Simulation summary

Q: What does r2SCAN+rVV10 give for monoclinic TlPbNpBr6 [Cc]?
A: The electron mass (along b) is 14 m_e and the electron mass (along a) is 25 m_e.

Q: What does r2SCAN+rVV10 give for triclinic C6H6AgN3O5 [P-1]?
A: The electron mass (at 3° from the normal to the bc plane) is 1.6 m_e, the electron mass (at 5° from b) is 6.9 m_e and the electron mass (at 4° from the normal to the ab plane) is 14 m_e.

Q: What does DFT-r2SCAN give for monoclinic TlH2Cl3 [C2/c]?
A: The electron mass (at 6° from c) is 0.46 m_e, the electron mass (along b) is 1.1 m_e and the electron mass (at 6° from the normal to the bc plane) is 1.4 m_e.

Q: What does DFT-r2SCAN give for orthorhombic Na2LaReN4 [Pmn21]?
A: The electron mass (along c) is 1.9 m_e, the electron mass (along a) is 2.6 m_e and the electron mass (along b) is 3.1 m_e.

Q: What does r2SCAN+rVV10 give for orthorhombic La2MgZnTe5 [Cmc21]?
A: The electron mass (along a) is 0.50 m_e, the electron mass (along c) is 1.9 m_e and the electron mass (along b) is 2.0 m_e.

Task: estimate the r2SCAN+rVV10 result for KCuAsCl6 [C2].
Answer: electron mass (at 14° from the normal to the bc plane) 5.6 m_e, electron mass (at 14° from c) 9.4 m_e and electron mass (along b) 18 m_e

Q: What does r2SCAN+rVV10 give for tetragonal Mg(ClO2)2·6H2O [P42/nmc]?
A: The electron mass (in the ab plane) is 1.9 m_e and the electron mass (along c) is 5.3 m_e.

Task: estimate the DFT-r2SCAN result for tetragonal RbCdClF2 [P4mm].
Answer: electron mass (in the ab plane) 0.48 m_e and electron mass (along c) 0.42 m_e

Task: estimate the r2SCAN+rVV10 result for trigonal scandium(III) telluride (Sc2Te3) [P-31c].
Answer: electron mass (in the ab plane) 0.86 m_e and electron mass (along c) 3.1 m_e

Task: estimate the DFT-r2SCAN result for monoclinic PbAl2GeO6 [C2/c].
Answer: electron mass (at 11° from c) 0.77 m_e, electron mass (at 11° from the normal to the bc plane) 1.6 m_e and electron mass (along b) 3.6 m_e

Q: What does r2SCAN+rVV10 give for BaTcO4I [C2/m]?
A: The electron mass (at 2° from c) is 3.0 m_e, the electron mass (along b) is 13 m_e and the electron mass (at 2° from the normal to the bc plane) is 28 m_e.

Task: estimate the r2SCAN+rVV10 result for KMgAlBr6 [P-31c].
Answer: electron mass (in the ab plane) 0.52 m_e and electron mass (along c) 0.60 m_e

Task: estimate the r2SCAN+U+rVV10 result for MgMn2Br6 [C2/m].
Answer: electron mass (along b) 0.66 m_e

Task: estimate the r2SCAN+rVV10 result for CsAg2SnCl8 [P-1].
Answer: electron mass (along b) 0.37 m_e and electron mass (at 3° from [10−1]) 2.4 m_e

Task: estimate the r2SCAN+U result for TbCrO3 [Pnma].
Answer: electron mass (along a) 1.2 m_e, electron mass (along c) 1.2 m_e and electron mass (along b) 1.6 m_e

Q: What does DFT-r2SCAN give for tetragonal Ba5Tm8Zn4O21 [I4/m]?
A: The electron mass (in the ab plane) is 5.8 m_e and the electron mass (along c) is 1.0 m_e.

Q: What does r2SCAN+U+rVV10 give for monoclinic K2PbVCl8 [P2/m]?
A: The electron mass (at 7° from a) is 2.4 m_e and the electron mass (at 7° from the normal to the ab plane) is 4.6 m_e.

Task: estimate the r2SCAN+rVV10 result for C15H10CdO6 [P2/c].
Answer: electron mass (along b) 5.8 m_e, electron mass (at 2° from c) 6.4 m_e and electron mass (at 2° from the normal to the bc plane) 12 m_e

Q: What does r2SCAN+U give for NiCoCm2O6 [R-3]?
A: The electron mass (in the ab plane) is 1.5 m_e and the electron mass (along c) is 0.96 m_e.

Q: What does DFT-r2SCAN give for Sr2Ca(BO3)2 [C2/m]?
A: The electron mass (at 3° from the normal to the ab plane) is 0.45 m_e, the electron mass (at 3° from a) is 0.72 m_e and the electron mass (along b) is 0.80 m_e.

Task: estimate the r2SCAN+rVV10 result for triclinic C9H8N2S5 [P-1].
Answer: electron mass (along a) 2.4 m_e

Q: What does DFT-r2SCAN give for triclinic BaCa2OsO6(O2) [P-1]?
A: The electron mass (at 2° from a) is 0.64 m_e, the electron mass (along b) is 0.91 m_e and the electron mass (at 2° from the normal to the ab plane) is 4.9 m_e.

Q: What does DFT-r2SCAN give for tetragonal CaZnPF [P4/nmm]?
A: The electron mass (in the ab plane) is 0.21 m_e and the electron mass (along c) is 1.6 m_e.

Q: What does r2SCAN+rVV10 give for orthorhombic lead sesquioxide (Pb2O3) [Cmcm]?
A: The electron mass (along b) is 0.42 m_e, the electron mass (along c) is 0.61 m_e and the electron mass (along a) is 0.62 m_e.

Q: What does DFT-r2SCAN give for rhombohedral yttrium scandate (YScO3) [R-3]?
A: The electron mass (in the ab plane) is 1.7 m_e and the electron mass (along c) is 1.9 m_e.

Q: What does r2SCAN+rVV10 give for orthorhombic BaGdAuTe3 [Cmcm]?
A: The electron mass (along a) is 0.30 m_e, the electron mass (along b) is 1.1 m_e and the electron mass (along c) is 4.3 m_e.

Task: estimate the DFT-r2SCAN result for monoclinic SrZrSi2O7 [C2].
Answer: electron mass (at 15° from the normal to the ab plane) 2.5 m_e, electron mass (at 15° from a) 4.6 m_e and electron mass (along b) 6.3 m_e

Q: What does DFT-r2SCAN give for orthorhombic NaPaOSe2 [Cmcm]?
A: The electron mass (along c) is 4.7 m_e, the electron mass (along a) is 6.6 m_e and the electron mass (along b) is 8.8 m_e.

Task: estimate the r2SCAN+rVV10 result for monoclinic C8H5NO6 [C2/c].
Answer: electron mass (at 12° from the normal to the bc plane) 11 m_e and electron mass (at 12° from c) 18 m_e

Task: estimate the r2SCAN+rVV10 result for rhombohedral C12H30IKN6O6 [R-3].
Answer: electron mass (in the ab plane) 0.61 m_e and electron mass (along c) 0.96 m_e

Q: What does DFT-r2SCAN give for monoclinic Cs3(HPO4)(H2PO4) [Cm]?
A: The electron mass (at 15° from [10−1]) is 0.43 m_e, the electron mass (along b) is 0.47 m_e and the electron mass (at 6° from [101]) is 0.49 m_e.

Q: What does r2SCAN+rVV10 give for monoclinic CsMnTe2 [C2/m]?
A: The electron mass (along b) is 0.44 m_e, the electron mass (at 23° from [10−1]) is 5.3 m_e and the electron mass (at 30° from [101]) is 13 m_e.